DFT results

Task: estimate the HSE06 on r2SCAN geometries result for an In atom (bonded to 5 O; 3.53 Å from the defect) at an O vacancy holding one H (charge -1; as H on metal; the missing O was bonded to 2 In and 2 Zn; nearest metals Zn at 1.8 Å, In at 2.0 Å, Zn at 2.3 Å, In at 2.7 Å and In at 3.7 Å) in amorphous oxide with a metal composition of In:Ga:Zn = 5:1:6 (remark: such values missed their lab check, which had only other elements; a learned potential made the glass; it may ionize in a larger cell; metals trap two of the electrons, and in HSE06 such forms are almost never as stable as charge +1).
Answer: QCC C_Q for In-115 233 MHz

Q: What does r2SCAN give for an In atom (bonded to 6 O at 2.07 to 2.45 Å) in amorphous In-Ga-O with In:Ga = 1:1 (pristine, quenched model 2) (remark: such values missed their lab check, which had only other elements; a learned potential made the glass)?
A: The QCC C_Q for In-115 is -233 MHz and the EFG asymmetry parameter η is 0.47.

Task: estimate the HSE06 on r2SCAN geometries result for an In atom (bonded to 5 O at 2.06 to 2.20 Å) in amorphous InGaZnO4 with a low mass density of 5.24 g cm⁻³ (pristine, quenched model 6) (remark: such values missed their lab check, which had only other elements; a learned potential made the glass).
Answer: QCC C_Q for In-115 -98 MHz

Q: What does r2SCAN give for an In atom (bonded to 5 O; 3.06 Å from the defect) at an O vacancy holding one H (charge -1; as H on metal; the missing O was bonded to 2 In and 1 Zn; nearest metals In at 1.9 Å, Zn at 2.1 Å, In at 2.2 Å, In at 3.2 Å and Zn at 3.6 Å) in amorphous In-Zn-O with In:Zn = 1:1 (remark: such values missed their lab check, which had only other elements; a learned potential made the glass; the structure isn't a minimum in HSE06; it may ionize in a larger cell; metals trap two of the electrons, and in HSE06 such forms are almost never as stable as charge +1)?
A: The QCC C_Q for In-115 is -228 MHz and the EFG asymmetry parameter η is 0.62.

Q: What does LAK on r2SCAN geometries give for an In atom (bonded to 6 O at 2.04 to 2.38 Å) in amorphous In-Ga-Zn oxide (In:Ga:Zn = 1:1:2) (defect-free, quenched sample 1) (remark: such values missed their lab check, which had only other elements; a learned potential made the glass; the sign means little, as η is near 1)?
A: The QCC C_Q for In-115 is -227 MHz.

Task: estimate the HSE06 on r2SCAN geometries result for an In atom (bonded to 5 O and 1 H; to 5 O without the defect; 1.93 Å from the defect) at an O vacancy holding one H (charge +1; as H on metal; the missing O was bonded to 3 In and 1 Zn; nearest metals Zn at 1.6 Å, In at 2.1 Å, In at 2.6 Å, Zn at 3.0 Å and In at 3.0 Å) in amorphous oxide with a metal composition of In:Ga:Zn = 5:1:3 (remark: such values missed their lab check, which had only other elements; a learned potential made the glass).
Answer: QCC C_Q for In-115 129 MHz

Task: estimate the r2SCAN result for an In atom (bonded to 5 O and 1 H; to 5 O without the defect; 2.02 Å from the defect) at interstitial H (charge -1; as H on metal; nearest metals In at 1.9 Å, In at 2.0 Å, In at 2.8 Å, In at 2.8 Å and In at 3.1 Å) in In2O3 in the amorphous state (remark: such values missed their lab check, which had only other elements; a learned potential made the glass; usually not the lowest form at this charge; includes a lasting rearrangement of the glass).
Answer: QCC C_Q for In-115 -111 MHz and EFG asymmetry parameter η 0.48

Q: What does LAK on r2SCAN geometries give for an In atom (bonded to 6 O; 3.65 Å from the defect) at an O vacancy (charge 0; the missing O was bonded to 4 In; nearest metals In at 1.9 Å, In at 2.1 Å, In at 2.3 Å, In at 2.3 Å and In at 3.4 Å) in amorphous In-Ga-Zn oxide (In:Ga:Zn = 10:1:1) (remark: such values missed their lab check, which had only other elements; a learned potential made the glass)?
A: The QCC C_Q for In-115 is 153 MHz.

Q: What does r2SCAN give for an In atom (bonded to 5 O and 1 H; to 6 O without the defect; 1.98 Å from the defect) at an O vacancy holding one H (charge -1; as H on metal; the missing O was bonded to 2 In and 2 Zn; nearest metals Zn at 1.5 Å, In at 2.1 Å, In at 2.2 Å, Zn at 2.4 Å and In at 3.4 Å) in amorphous oxide with a metal composition of In:Ga:Zn = 2:1:1 (remark: such values missed their lab check, which had only other elements; a learned potential made the glass; it may ionize in a larger cell; metals trap two of the electrons, and in HSE06 such forms are almost never as stable as charge +1)?
A: The QCC C_Q for In-115 is -127 MHz and the EFG asymmetry parameter η is 0.40.

Task: estimate the HSE06 on r2SCAN geometries result for an In atom (bonded to 6 O; to 5 O without the defect; 3.35 Å from the defect) at an O vacancy holding one H (charge +1; as H on metal; the missing O was bonded to 2 In and 1 Zn; nearest metals In at 1.8 Å, Zn at 1.9 Å, In at 2.1 Å, In at 3.3 Å and Zn at 3.4 Å) in amorphous oxide with a metal composition of In:Ga:Zn = 3:1:1 (remark: such values missed their lab check, which had only other elements; a learned potential made the glass; includes a lasting rearrangement of the glass; the sign means little, as η is near 1).
Answer: QCC C_Q for In-115 193 MHz

Task: estimate the HSE06 on r2SCAN geometries result for an In atom (bonded to 5 O; 2.63 Å from the defect) at interstitial H (charge -1; as a hydroxyl; nearest metals Zn at 2.6 Å, In at 2.6 Å, In at 2.7 Å, Ga at 3.0 Å and Ga at 3.1 Å) in amorphous In-Ga-Zn oxide (In:Ga:Zn = 1:3:2) (remark: such values missed their lab check, which had only other elements; a learned potential made the glass; metals trap two of the electrons, and in HSE06 such forms are almost never as stable as charge +1).
Answer: QCC C_Q for In-115 -468 MHz

Task: estimate the LAK on r2SCAN geometries result for an In atom (bonded to 6 O; 2.72 Å from the defect) at interstitial H (charge +1; as a hydroxyl; nearest metals Zn at 2.5 Å, In at 2.7 Å, Ga at 2.8 Å, Ga at 3.0 Å and In at 3.1 Å) in amorphous In-Ga-Zn oxide (In:Ga:Zn = 3:1:2) (remark: such values missed their lab check, which had only other elements; a learned potential made the glass; the structure isn't a minimum in HSE06).
Answer: QCC C_Q for In-115 158 MHz